Simulation summary

Q: What does r²SCAN+rVV10 give for cation-codoped polar orthorhombic ZrO2 containing Ga (6.25% of cation sites) and Ta (6.25% of cation sites) (zero stress, single Zr28Ga2Ta2O64 SQS cell, homogeneous polarization switching with polar and spacer layers interchanged) (remark: not checked against measurements; the band's highest image may be no saddle; another path to the same state is lower)?
A: The switching barrier is 68.4 meV per formula unit.

Task: estimate the r²SCAN+rVV10 result for polar o-ZrO2 with 3.12% of the cations replaced by Ba and 1.56% of the O sites left vacant as compensation (Zr31BaO63 SQS (one configuration), (111) film strained biaxially by 0%, collective polarization reversal with role reversal of polar and spacer layers) (remark: not checked against measurements).
Answer: switching barrier 54.4 meV per formula unit, energy of the reversed state relative to the start, with the dopants left in place 30.3 meV per formula unit, spontaneous polarization (half the charge switched along c) 48.8 μC/cm² and spontaneous polarization (normal to the film) 28.4 μC/cm²

Q: What does DFT (PBEsol) give for cation–anion codoped Pca2₁ HfO2 (Al on 12.5% of cation sites, F on 6.25% of anion sites) (zero stress, single Hf28Al4O60F4 SQS, homogeneous polarization switching via the tetragonal phase) (remark: not checked against measurements; a more distorted form of the stress-free polar phase is lower; the tetragonal structure is distorted)?
A: The switching barrier is 44.8 meV per formula unit, the energy of the reversed state relative to the start, with the dopants left in place is 29.1 meV per formula unit and the spontaneous polarization (half the charge switched along c) is 41.1 μC/cm².

Task: estimate the DFT-LDA result for wurtzite Al0.67Sc0.33N with Lu on 2.08% of the cation sites (stress-free, one quasi-random Al31Sc16LuN48 cell, uniform polarization reversal through the layered hexagonal structure) (remark: not checked against measurements).
Answer: switching barrier 46.3 meV per formula unit, energy of the reversed state relative to the start, with the dopants left in place 3.2 meV per formula unit and spontaneous polarization (half the charge switched along c) 106.6 μC/cm²

Q: What does r²SCAN+rVV10 give for polar o-ZrO2 with 6.25% of the cations replaced by Y and 1.56% of the O sites left vacant as compensation ((001) film, equibiaxial strain -2%, one SQS realization (Zr30Y2O63), lowest unconstrained path found for polarization switching in 32 f.u.) (remark: not checked against measurements)?
A: The switching barrier is 25.5 meV per formula unit.

Task: estimate the r²SCAN+rVV10 result for wurtzite Al0.67Sc0.33N with Mg on 12.5% of the cation sites and compensating vacancies on 4.17% of the N sites (stress-free, one quasi-random Al26Sc16Mg6N46 cell, lowest unconstrained path found for polarization reversal in 48 formula units) (remark: not checked against measurements; its saddle is one of uniform reversal).
Answer: switching barrier 15.0 meV per formula unit

Task: estimate the HSE06 on r²SCAN+rVV10 geometries result for wurtzite Ga0.75Sc0.25N containing 16.7 at.% boron relative to total cations (zero external stress, single Ga28Sc12B8N48 SQS cell, concerted ferroelectric switching via layered hexagonal geometry) (remark: not checked against measurements).
Answer: switching barrier 236.2 meV per formula unit

Q: What does r2SCAN meta-GGA give for wurtzite AlN with Sc on 25% of the cation sites, with the dopants filling adjacent basal planes in turn (stress-free, Al36Sc12N48 cell, uniform polarization reversal through the layered hexagonal structure) (remark: not checked against measurements)?
A: The switching barrier is 158.8 meV per formula unit and the energy of the reversed state relative to the start, with the dopants left in place is -0.2 meV per formula unit.